Calculated properties

potassium actinium chloride (KAcCl<sub>4</sub>) [#166] by MACE-MPA-0 (machine-learned potential) → average volume per atom 33.2 A^3/atom
Fe6PtPdAg2 [P4mm] by MACE-MPA-0 (machine-learned potential) → average volume per atom 14.1 A^3/atom